crystal  symmetry  system  theory  result
Sc2In2GaN5  R3m  +2% uniaxial strain along [0001]  r2SCAN meta-GGA  mean electron effective mass 0.40 m_e
silicon dioxide (SiO₂)  C2  under biaxial strain of +2% in the (001) plane  DFT (PBE)  longest distance from O to its first shell of neighbours 1.657 Å; strain normal to the (001) plane -1.546 %